With EAM (force field), we obtain for Fe2 Ni3 Pt5 (C2/m) (-2% uniaxial strain along [010]) an energy relative to the unstrained structure of 1.132 meV/atom and a σ_uniaxial (tensile > 0) of -1.391 GPa. With PET-OMat-S (machine-learned potential), we obtain for enstatite (MgSiO3) (+3% shear strain between [010] and [001]) an energy relative to the unstrained structure of 2.081 meV/atom and a stress in shear of 2.060 GPa. With DFT-PBEsol, we obtain for Al1 As3 Ga2 (I-4m2) (+1.2% biaxial strain in the (001) plane) an energy relative to the unstrained structure of 2.118 meV/atom and an average in-plane stress (tensile positive) of 1.289 GPa. Calculations on K4HgP2 (R-3m) (-0.5% biaxial strain in the (11-20) plane) with DFT-PBEsol yield an energy relative to the unstrained structure of 0.250 meV/atom and an average in-plane stress (tensile positive) of -0.208 GPa. With DFT (r2SCAN), we obtain for C2 Si5 Sn3 (Cm) (+2% uniaxial strain along [010], other dimensions held) (remark: doubtful: the k-mesh, or the interpolation on it, may be too coarse) an energy relative to the unstrained structure of 2.239 meV/atom and a σ_uniaxial (tensile > 0) of 1.419 GPa. With PET-OMat-S (machine-learned potential), we obtain for Pd6NiBi (P4/mmm) (+1% uniaxial strain along [001]) an energy relative to the unstrained structure of 0.300 meV/atom and a σ_uniaxial (tensile > 0) of 0.607 GPa. Calculations on Ag3 Au1 Cd2 O8 (P-1) (-3.6% biaxial strain in the (010) plane, other dimensions held) with DFT (r2SCAN) yield an energy relative to the unstrained structure of 33.58 meV/atom and an average in-plane stress (tensile positive) of -12.70 GPa. Calculations on Hg3Zn5S5Se3 (P3m1) (-0.5% biaxial strain in the (0001) plane) with DFT-PBEsol yield an energy relative to the unstrained structure of 0.397 meV/atom and an average in-plane stress (tensile positive) of -0.535 GPa. Calculations on Nb2Co2SiGe (P-4m2) (-1.2% uniaxial strain along [001]) with MACE-MPA-0 (machine-learned potential) yield an energy relative to the unstrained structure of 1.433 meV/atom and a σ_uniaxial (tensile > 0) of -2.462 GPa. Calculations on Ge2 Pb1 Si5 (Pmm2) (+2.4% uniaxial strain along [001], other dimensions held) with DFT (r2SCAN) yield an energy relative to the unstrained structure of 5.184 meV/atom and a σ_uniaxial (tensile > 0) of 3.041 GPa. Calculations on Mo3 Ti4 (Cm) (+2% biaxial strain in the (010) plane, other dimensions held) with PET-MAD-S 1.6 (machine-learned potential) yield an energy relative to the unstrained structure of 13.36 meV/atom and an average in-plane stress (tensile positive) of 6.372 GPa. Calculations on C5 Fe1 O5 (C2/c) (+2.4% biaxial strain in the (100) plane) with r2SCAN+D3(BJ) yield an energy relative to the unstrained structure of 0.992 meV/atom and an average in-plane stress (tensile positive) of 0.400 GPa. With PET-MAD-S 1.6 (machine-learned potential), we obtain for AgBi3S5 (C2/m) (+3% biaxial strain in the (100) plane) an energy relative to the unstrained structure of 7.799 meV/atom and an average in-plane stress (tensile positive) of 1.600 GPa. Calculations on Ca2Ga2O5 (Ima2) (-1.2% uniaxial strain along [010]) with PET-OMAD-S (machine-learned potential) yield an energy relative to the unstrained structure of 0.926 meV/atom and a σ_uniaxial (tensile > 0) of -2.057 GPa. Calculations on Na2CrO4 (R-3) (+1% biaxial strain in the (0001) plane) with DFT (r2SCAN) yield an energy relative to the unstrained structure of 0.657 meV/atom and an average in-plane stress (tensile positive) of 0.738 GPa. Calculations on alpha-cristobalite SiO2 (P41212) (+4.5% shear strain between [001] and [100]) with DFT-PBEsol yield an energy relative to the unstrained structure of 6.572 meV/atom and a stress in shear of 3.154 GPa.